Computed values

Calculations on the La_Al-O_i complex in corundum (Al2O3) (charge -1, spin 1/2, about C1 symmetry, nucleus: O with 2 Al at 1.85 Å, 1 O at 1.87 Å and 1 La at 2.44 Å, part of the defect and with the most spin) with PBEsol on HSE06 geometries (remark: this charge is never the stable one) yield an isotropic ¹⁷O HFCC of -48.8 MHz, an anisotropic ¹⁷O hyperfine coupling constant b (A∥ = a + 2b) of -80.5 MHz, a ¹⁷O quadrupolar coupling constant CQ of -5.61 MHz and a ∫(ρ↑ − ρ↓) dV over the atom's Voronoi cell of 0.464 electrons.